Calculated properties

r2SCAN gives AlCu4Ca2Si3 (P-4m2, no. 115) a closest Cu–Si contact distance of 2.37 Å, a closest Cu–Al contact distance of 2.45 Å and a closest Ca–Si contact distance of 3.06 Å.